Compound; Symmetry; Theory; Remark; Result
PtSc3C; P4/mmm, #123; r²SCAN; -; "ρ 6.70 g/cm³; energy relative to competing phases 13 meV per atom; cohesive energy per atom 5.95 eV/atom; density of states at the Fermi level 0.34 per eV per atom"
Ba3VN3; P63/m; r²SCAN; -; enthalpy of formation -1.02 eV/atom
Cd3Li6As4; R3m, #160; r²SCAN; -; net spin moment 0.00 Bohr magnetons per atom
GdKSiS4; P21, #4; r²SCAN; the magnetic order is undecided; net spin moment 0.00 Bohr magnetons per atom